Computed values

Compound, Symmetry, Method, Result
Sr2MnZnSb2F2, No. 115, DFT (r2SCAN), separation ΔE between the top valence band and the next lower band at the hole band edge 0.22 eV; minimum energy separation to the next conduction band for states near the CBM 0.01 eV; smallest separation ΔE_min to the next band for near-edge hole states 0.13 eV
Tl2Ti4O9, No. 12, DFT (r2SCAN), separation ΔE between the top valence band and the next lower band at the hole band edge 0.16 eV; minimum energy separation to the next conduction band for states near the CBM 0.06 eV; smallest separation ΔE_min to the next band for near-edge hole states 0.08 eV; energy separation between the CBM and the opposite-spin conduction band edge 0.00 eV; energy separation between the VBM and the opposite-spin valence band edge 0.00 eV